Simulation summary

Formula & Symmetry & Case & Method & Result \\
\hline
cubic beryllium selenide & F$\bar{4}$3m & sheared along [1$\bar{1}$0] on (111), cell otherwise free to relax & r2SCAN & true shear stress (at 38.5% shear strain) 10.5 GPa; true shear stress (at 39.4% shear strain) 10.3 GPa \\
gallium arsenide & F$\bar{4}$3m & ordered alloy with phosphorus at a site fraction x = 1/8 on the arsenic sublattice, neutral Ga$_8$As$_7$P supercell, space group F$\bar{4}$3m, (111)[11$\bar{2}$] shear, all other stress components relaxed & PBEsol & true shear stress (at 1.4% shear strain) 0.50 GPa; true shear stress (at 3.5% shear strain) 1.21 GPa; true shear stress (at 7% shear strain) 2.26 GPa; true shear stress (at 10.5% shear strain) 3.16 GPa; true shear stress (at 14% shear strain) 3.90 GPa; true shear stress (at 17.5% shear strain) 4.48 GPa \\